[r²SCAN-D4//ωB97X-D3(BJ)] gas-phase dissociative electron attachment e⁻ + AlMe2(CH2Ph) → AlMe(CH2Ph) + CH3⁻ (remark: not checked against measurements): thermochemical threshold energy at 0 K = 3.39 eV
[r²SCAN+rVV10] Si(100)-2×1 with both atoms of every dimer capped by a single H, reaction Si-H* + Si(nPr)Cl3 → Si-Si(nPr)Cl2* + HCl (ligand exchange on a hydrogen-ended surface), 1.18 nm² cell (remark: not checked against measurements): activation barrier (from the adsorbed state) = 1.85 eV, transition-state energy (relative to the separated reactants) = 1.48 eV, reverse barrier (from the adsorbed products) = 1.18 eV, overall barrier (largest rise from any state to a later one, desorption included) = 1.85 eV